DFT results

formula, symmetry, functional, net magnetic moment μ [Bohr magnetons per atom]
KNb4Si8N16, P-6m2, DFT (r2SCAN), 0.0
Zr2BS MAX phase, -, DFT (r2SCAN), 0.0
RbPd2Te2, I4/mmm, r2SCAN+rVV10, 0.0
CaTiO3, R3c, DFT (r2SCAN), 0.0
LiNbSiO5, Cmme, DFT (PBEsol), 0.0
Mg2Ni2Zn, I4/mmm, DFT (r2SCAN), 0.0
Li6O2Te, Fm-3m, hybrid DFT (HSE06), 0.0
TiNb8C6As4, P2/m, DFT (r2SCAN), 0.0
AcCdAsSe, I-4m2, r2SCAN+rVV10, 0.0
La2YIr, Pnma, DFT (r2SCAN), 0.1
Pd3As, Pnma, hybrid DFT (HSE06), 0.0
ZnAl32Sn15Te16, P-4, HSEsol, 0.0